First-principles data

| Compound | System | Functional | Remark | Result |
|---|---|---|---|---|
| amorphous InZnO_x (In/Zn = 1/1) | In atom (bonded to 4 O; to 5 O without the defect; 2.59 Å from the defect) at interstitial H (charge -1; as a hydroxyl; nearest metals Zn at 2.5 Å, Zn at 2.5 Å, Zn at 2.6 Å, In at 2.6 Å and In at 2.6 Å) | HSE06 on r2SCAN geometries | such values missed their lab check, which had only other elements; a learned potential made the glass; metals trap two of the electrons, and in HSE06 such forms are almost never as stable as charge +1; the sign means little, as η is near 1 | quadrupole coupling C_Q of ¹¹⁵In -144 MHz |
| amorphous InGaZnO4 of low density (4.75 g/cm³) | In atom (bonded to 4 O; 3.60 Å from the defect) at an O vacancy (charge 0; the missing O was bonded to 1 In, 1 Ga and 2 Zn; nearest metals Zn at 2.1 Å, Ga at 2.2 Å, In at 2.3 Å, Zn at 2.4 Å and Zn at 3.0 Å) | LAK on r2SCAN geometries | such values missed their lab check, which had only other elements; a learned potential made the glass | quadrupole coupling C_Q of ¹¹⁵In -315 MHz |
| amorphous In-Ga-Zn oxide (In:Ga:Zn = 2:1:1) | In atom (bonded to 5 O; 3.88 Å from the defect) at an O vacancy (charge 0; the missing O was bonded to 3 In and 1 Ga; nearest metals In at 1.5 Å, In at 1.9 Å, Ga at 2.4 Å, In at 2.8 Å and Zn at 3.2 Å) | LAK on r2SCAN geometries | such values missed their lab check, which had only other elements; a learned potential made the glass; includes a lasting rearrangement of the glass | quadrupole coupling C_Q of ¹¹⁵In 216 MHz |
| non-crystalline In2O3 | In atom (with a share of the trapped electrons; neighbours O at 2.12, 2.17, 2.20 and 2.26 Å; nearest metal In at 3.04 Å; 4.05 Å from the defect) at interstitial H (charge -1; as a hydroxyl; nearest metals In at 2.6 Å, In at 2.7 Å, In at 2.8 Å, In at 2.9 Å and In at 2.9 Å) | LAK on r2SCAN geometries | such values missed their lab check, which had only other elements; a learned potential made the glass; it may ionize in a larger cell; metals trap two of the electrons, and in HSE06 such forms are almost never as stable as charge +1; includes a lasting rearrangement of the glass | quadrupole coupling C_Q of ¹¹⁵In 298 MHz; field-gradient asymmetry η 0.38 |
| amorphous indium gallium zinc oxide with an atomic ratio of In:Ga:Zn = 3:1:2 | In atom (with a share of the trapped electrons; neighbours O at 2.22, 2.30, 2.31 and 2.42 Å; nearest metal Ga at 2.57 Å; 2.07 Å from the defect) at an O vacancy holding one H (charge -1; as H on metal; the missing O was bonded to 2 In, 1 Ga and 1 Zn; nearest metals Ga at 1.9 Å, Zn at 1.9 Å, In at 2.1 Å, In at 2.3 Å and In at 3.7 Å) | LAK on r2SCAN geometries | such values missed their lab check, which had only other elements; a learned potential made the glass; metals trap two of the electrons, and in HSE06 such forms are almost never as stable as charge +1 | quadrupole coupling C_Q of ¹¹⁵In -311 MHz; field-gradient asymmetry η 0.35 |
| amorphous indium gallium zinc oxide with an atomic ratio of In:Ga:Zn = 5:1:6 | In atom (bonded to 5 O; 3.74 Å from the defect) at an O vacancy (charge 0; the missing O was bonded to 1 In, 1 Ga and 1 Zn; nearest metals Zn at 1.5 Å, Ga at 1.7 Å, In at 2.7 Å, Zn at 3.2 Å and Zn at 3.4 Å) | r²SCAN | such values missed their lab check, which had only other elements; a learned potential made the glass; it may ionize in a larger cell | quadrupole coupling C_Q of ¹¹⁵In -252 MHz; field-gradient asymmetry η 0.61 |
| amorphous indium gallium zinc oxide with an atomic ratio of In:Ga:Zn = 1:1:2 | In atom (bonded to 5 O; 3.93 Å from the defect) at an O vacancy (charge 0; the missing O was bonded to 1 In, 1 Ga and 2 Zn; nearest metals Zn at 1.8 Å, Ga at 2.1 Å, In at 2.5 Å, Zn at 2.6 Å and Zn at 2.9 Å) | LAK on r2SCAN geometries | such values missed their lab check, which had only other elements; a learned potential made the glass | quadrupole coupling C_Q of ¹¹⁵In -248 MHz |
| amorphous indium gallium zinc oxide with an atomic ratio of In:Ga:Zn = 1:1:4 | In atom (bonded to 5 O; 2.74 Å from the defect) at interstitial H (charge -1; as a hydroxyl; nearest metals Zn at 2.4 Å, Zn at 2.6 Å, Zn at 2.6 Å, Ga at 2.7 Å and In at 2.7 Å) | r²SCAN | such values missed their lab check, which had only other elements; a learned potential made the glass; the structure isn't a minimum in HSE06; it may ionize in a larger cell; metals trap two of the electrons, and in HSE06 such forms are almost never as stable as charge +1 | quadrupole coupling C_Q of ¹¹⁵In -143 MHz; field-gradient asymmetry η 0.53 |
| amorphous indium gallium zinc oxide with an atomic ratio of In:Ga:Zn = 5:1:3 | In atom (bonded to 5 O and 1 H; to 5 O without the defect; 2.27 Å from the defect) at interstitial H (charge -1; as H on metal; nearest metals In at 1.8 Å, Zn at 1.9 Å, In at 2.3 Å, Ga at 2.5 Å and Zn at 3.4 Å) | LAK on r2SCAN geometries | such values missed their lab check, which had only other elements; a learned potential made the glass; usually not the lowest form at this charge | quadrupole coupling C_Q of ¹¹⁵In -126 MHz |